According to GGA-PBEsol, the solute element In at the (111)-oriented free surface of metallic rhodium (space group Fm-3m) (In_ad bound to the close-packed B-step with a triangular microfacet, one adatom per 8.0 Å step length, non-reconstructed (332) vicinal slab, 12.3 Å terraces) has a height above the unrelaxed step edge of 0.06 Å, an offset from the unrelaxed step edge towards the lower terrace of 2.31 Å and a shortest In-Rh distance of 2.73 Å.
At the transition-state theory on HSE06-D3(BJ)//r2SCAN+rVV10 with a CCSD(T) cluster correction level, the reaction O-H* + SiH3(NEt2) → O-SiH3* + HNEt2 (first ligand exchange) on α-cristobalite SiO₂(101) surface with 4.9 single silanol groups/nm² (computational cell spanning 1.63 nm^2) (remark: r2SCAN+rVV10 missed its lab check on barriers) shows a log10 of the rate constant of crossing the barrier in s⁻¹ (from the adsorbed state, 100 °C) of 7.1, a log10 of the rate constant of crossing the barrier in s⁻¹ (from the adsorbed state, 200 °C) of 8.1, a log10 of the rate constant of crossing the barrier in s⁻¹ (from the adsorbed state, 300 °C) of 8.8 and a log10 of the rate constant of crossing the barrier in s⁻¹ (from the adsorbed state, 400 °C) of 9.2.
At the r²SCAN level, polar orthorhombic (Pca21) HfO₂ with Si on 3.12% of the cation sites and Ce on 3.12% of the cation sites (stress-free, one Hf₃₀SiCeO₆₄ SQS, homogeneous ferroelectric reversal, oxygen shifting across the cation planes via the Pbcm phase) (remark: not checked against measurements) shows a switching barrier of 184.0 meV per formula unit, an energy of the reversed state relative to the start, with the dopants left in place of -0.1 meV per formula unit and a spontaneous polarization (half the charge switched along c) of 75.5 μC/cm².
According to DD-PBE0 on HSE06 geometries, Fe on Zr's site in monoclinic ZrO2 (space group P21/c) (charge -2, spin 2, about C1 symmetry) has a net spin on all the Fe atoms of 3.73 electrons, a net spin on all the O atoms of 0.25 electrons and a net spin on all the Zr atoms of 0.03 electrons.
At the r2SCAN+rVV10 level, the reaction Zn-O + HBr → Zn-Br + H-O of one molecule with one Zn-O bond in amorphous InGaZnO4 (at one 1.97 Å bond picked for a low product, with the attacked Zn bonded to 4 O, and the leaving O to 2 Zn and 2 In at angles of 84°, 113° and 166° to the bond) (remark: this method missed its lab check on reaction energies; a learned potential made the glass; other bonds change too; the search is unsure in glasses with a metal; the molecule falls apart with no barrier; the attacked bond doesn't fully break) shows a reaction energy (from the free gas and the empty glass, negative if favourable) of -0.96 eV.
At the RPBE//rev-vdW-DF2 level, the reaction Ru(EtCp)(dmpd)* → Ru(CH3C(CH)CHC(CH2)CH3)(EtCp)* + H* on Ru(0001) precovered with 7.5 CO per nm² (1.59 nm² cell, dmpd: 2,4-dimethylpentadienyl) (remark: any barrier to entering the layer is left out) shows an energy of the transition state relative to the gas-phase reactant of 2.76 eV.
According to r2SCAN with semicore states, an O atom (bonded to 1 Ga and 3 Zn at 1.90 to 2.07 Å) in amorphous 1:1:2 indium-gallium-zinc oxide (melt-quench model no. 8, without defects) (remark: such values missed their lab check; a learned potential made the glass; the sign means little, as η is near 1) has a quadrupole coupling C_Q of ¹⁷O of -3.43 MHz.
At the B3LYP-D4/C-PCM level, hydrolysis of the Ta–O bond in the Ta₂O₅ cluster model TaO(OH)₂-OTaO(OH)₂ by H2O in aqueous solution (no additional explicit waters, 1 M etchant, hydrolysis path) (remark: this method missed its lab check; the metal has fewer neighbors than in many solids, so may react far more easily than its film; the metal may hold too few waters; ωB97M-V's barriers on metals are below measured ones; forms with a further bridge, which can be much lower, were left out) shows a Gibbs energy rise at 25 °C (between the two points that set ωB97M-V's barrier) of 38.0 kJ/mol.
According to ωB97M-V//ωB97X-D3(BJ), electron-impact dissociative attachment of WF₅(NiPr₂) gas forming WF₄(NiPr₂) and F⁻ (remark: not checked against measurements) has a thermochemical threshold energy at 0 K of 0.99 eV.
At the r2SCAN+rVV10 on rev-vdW-DF2 geometries level, an ordered monolayer of the thiol C6H6S (R-SH → RS* + ½ H2, R = phenyl) on pristine Al(111) (Γ = 4.15 molecules nm⁻², 2/cell) (remark: not checked against measurements) shows a work function of the uncoated surface of 4.15 eV.
According to HSE06 on r2SCAN geometries, a Zn atom (bonded to 4 O; 3.96 Å from the defect) at an O vacancy with one H 3.8 Å away (charge -1; as H on metal; the missing O was bonded to 2 Ga and 1 Zn; the metals nearest to the vacant site are Zn at 1.7 Å, Ga at 1.8 Å, Zn at 2.1 Å, Zn at 2.4 Å and Zn at 2.8 Å) in amorphous Ga-Zn-O with Ga:Zn = 1:2 (remark: such values missed their lab check; a learned potential made the glass; metals trap two of the electrons, and in HSE06 such forms are almost never as stable as charge +1) has a quadrupole coupling C_Q of ⁶⁷Zn of 16.2 MHz.
At the GGA-PBEsol level, the band of the antisymmetric C-H stretch of CH3 bonded to Si (6 modes per cell) at the reacting site after the step N-H* + SiMe3(NMe2) → N-SiMe3* + HNMe2 on a-Si₃N₄ with 4.3 NH₂ sites/nm² and 4.3 NH sites/nm² (slab model with a cell area of 1.2 nm²) (remark: one small patch, and a learned potential made the glass; the product may have lower forms) shows a mean length of the stretching bonds of 1.104 Å.
At the r2SCAN+rVV10 level, polar orthorhombic (Pca21) Hf₀.₅Zr₀.₅O₂ with Ca on 6.25% of the cation sites and Ta on 12.5% of the cation sites (stress-free, one Hf₁₃Zr₁₃Ta₄Ca₂O₆₄ SQS, homogeneous ferroelectric reversal, oxygen shifting across the cation planes via the Pbcm phase) shows a volume per cation site (at the transition state) of 32.85 Å³ and a calculated band gap (at the transition state) of 3.71 eV.
According to r²SCAN, an O atom (bonded to 1 In and 3 Zn; 3.62 Å from the defect) at an O vacancy holding one H (charge -1; as H on metal; the missing O was bonded to 4 Zn; nearest metals Zn at 1.6 Å, Zn at 1.6 Å, Zn at 1.8 Å, Zn at 2.1 Å and Zn at 3.3 Å) in amorphous In-Zn-O with In:Zn = 1:2 (remark: such values missed their lab check; a learned potential made the glass; it may ionize in a larger cell; metals trap two of the electrons, and in HSE06 such forms are almost never as stable as charge +1) has a quadrupole coupling C_Q of ¹⁷O of 2.96 MHz and a field-gradient asymmetry η of 0.81.
At the RPBE level, a 3-atom Ta cluster on TiN(111), with a full layer of F in the places of the next N (lowest form found, including any reaction with the surface) (remark: the same calculation in r2SCAN+rVV10 missed its lab check; it reacts with the surface, and a lower structure may well be missing; an idealized termination) shows a binding energy per atom against isolated adatoms (positive if bound) of 1.04 eV, an energy per atom relative to the bulk metal of 2.04 eV and a binding energy per atom against free atoms (positive if bound) of 5.44 eV.
According to transition-state theory on r2SCAN+rVV10, the reaction P=O + HCl → P(Cl)-OH of one molecule with one P=O bond in borophosphosilicate glass with three B and two P to 14 Si (modelled as Si28B6P4O75) (at one 1.45 Å bond picked as typical, with the attacked P bonded to O at 1.45, O at 1.57, O at 1.57 and O at 1.58 Å, and the double bond's O to 1 P) (remark: not checked against measurements; the glass is a bond-switching model; may be several orders of magnitude too high; no tunnelling or back reaction) has a log10 of the rate constant in s⁻¹ (once the molecule is beside the bond, 25 °C) of -14.8 and a log10 of the rate per bond in s⁻¹ (in equilibrium with the gas at 1 bar, 25 °C) of -14.8.